First-principles data

[r2SCAN+rVV10//rev-vdW-DF2] surface reaction Mo(N(CH3)2)4(ads) → Mo(CH3NCH2)(N(CH3)2)3(ads) + H(ads) on Mo(110) at a preadsorbed O coverage of 11.4 nm⁻², 1.75 nm² cell (remark: the same calculation in rev-vdW-DF2 missed its lab check on clean surfaces' barriers; the layer has a lower arrangement that the search missed; any barrier to entering the layer is left out): energy of the activated complex relative to the reactant in the gas phase = -1.79 eV
[RPBE//rev-vdW-DF2] reaction Ru(C6H6)(chd)* → Ru(cyclo[CCHCHCHCHCH])(chd)* + H* on Ru(0001), chd: 1,3-cyclohexadiene: energy of the activated complex relative to the reactant in the gas phase = 0.73 eV